Computed values

[r2SCAN+rVV10] Cs3Ra2SbBr4 (R-3m): formation energy per atom = -1.9 eV atom⁻¹
[r2SCANh] BaBeGe2S6 (P1, No. 1): formation energy per atom = -1.1 eV atom⁻¹
[r2SCAN] B4Lu2MgO10 (P2_1/c, No. 14): formation energy per atom = -3.1 eV atom⁻¹
[r2SCAN] FeV3 (Pm-3n, No. 223), spin polarisation off: formation energy per atom = -0.1 eV atom⁻¹
[PBE] Cs2Hf2O5 (Fddd, No. 70): formation energy per atom = -2.7 eV atom⁻¹
[r2SCAN+rVV10] Cu2S4TiTl2 (P4_2/mcm, No. 132): formation energy per atom = -0.8 eV atom⁻¹
[PBE] Nb7Sn (Im-3m, No. 229): formation energy per atom = -0.1 eV atom⁻¹
[r2SCAN] actinium oxybromide (P4/nmm, No. 129): formation energy per atom = -3.3 eV atom⁻¹
[r2SCAN+rVV10] TaNiTe (P21/m): formation energy per atom = -0.3 eV atom⁻¹
[PBE] As4NaSr3Ta (R3m, No. 160): formation energy per atom = -0.8 eV atom⁻¹
[PBE] ScBC3 (Pbam): formation energy per atom = -0.3 eV atom⁻¹
[r2SCAN+U] F6MoNi (R-3, No. 148): formation energy per atom = -2.6 eV atom⁻¹
[r2SCAN] LiCr3O8 (R3): formation energy per atom = -2.0 eV atom⁻¹
[r2SCAN+rVV10] As2BaHgMg (I-4m2, No. 119): formation energy per atom = -0.8 eV atom⁻¹
[r2SCAN+rVV10] potassium tetrabromoaluminate (Pnna, No. 52): formation energy per atom = -1.6 eV atom⁻¹
[r2SCAN] B4Ru5Th2 (Fmmm, No. 69): formation energy per atom = -0.6 eV atom⁻¹
[vdW-DF3-opt2] AuSTl (Cmcm, No. 63): formation energy per atom = -0.2 eV atom⁻¹
[HSEsol] CuLuMg3S5 (P3m1, No. 156): formation energy per atom = -1.6 eV atom⁻¹
[PBE] LaPtSb (P6_3/mmc, No. 194): formation energy per atom = -1.2 eV atom⁻¹
[r2SCAN] AsKNa2 (Fm-3m, No. 225): formation energy per atom = -0.5 eV atom⁻¹
[r2SCAN+rVV10] Ba7O4I6 (Cm): formation energy per atom = -2.5 eV atom⁻¹
[optB86b-vdW] potassium hexabromoselenate (P-3, No. 147): formation energy per atom = -0.9 eV atom⁻¹
[r2SCAN] KLaO4Tc (Cmcm, No. 63): formation energy per atom = -2.4 eV atom⁻¹
[r2SCAN] CaZrTeO6 (P312): formation energy per atom = -2.5 eV atom⁻¹